Computed values

Compound & Space group & Case & Method & Result \\
\hline
CoAuCu2Sn4 & P3m1 & -1% uniaxial strain along [11-20] & PBE & lattice constant a 4.135 Å; lattice constant c 10.66 Å; density 9.092 g/cm³; mean distance to the nearest neighbour 2.629 Å; shortest distance from Co to its first shell of neighbours 2.530 Å; longest distance from Co to its first shell of neighbours 2.709 Å \\
GeSiCSn & P3m1 & - & rev-vdW-DF2 & lattice constant a 3.352 Å; lattice constant c 15.18 Å; density 5.204 g/cm³; mean distance to the nearest neighbour 2.177 Å; shortest distance from C to its first shell of neighbours 1.899 Å; longest distance from C to its first shell of neighbours 2.107 Å \\